Computed values

Within LAK on r2SCAN geometries, an O atom (bonded to 1 In, 1 Ga and 1 Zn; 3.90 Å from the defect) at an O vacancy (charge 0; the missing O was bonded to 1 In and 2 Zn; nearest metals Zn at 1.7 Å, Zn at 1.7 Å, In at 2.5 Å, Ga at 3.6 Å and Zn at 3.6 Å) in amorphous InGaZnO4 (cooled at 270 K/ps) (remark: such values missed their lab check; a learned potential made the glass) is found to have a C_Q(¹⁷O) of 3.02 MHz.